Q: What does r²SCAN give for an O atom (neighbours Ga at 1.87 Å (which has 4 O), Zn at 1.90 Å (3 O), Zn at 1.99 Å (4 O), In at 2.36 Å (5 O); 2.94 Å from the defect) at an O vacancy (charge +2; the missing O was bonded to 1 Ga and 2 Zn; nearest metals Zn at 2.6 Å, Zn at 2.8 Å, Zn at 2.9 Å, Ga at 2.9 Å and Ga at 3.5 Å) in a-InGaZnO4 (remark: such values missed their lab check; a learned potential made the glass)?
A: The quadrupole coupling C_Q of ¹⁷O is 2.23 MHz and the field-gradient asymmetry η is 0.40.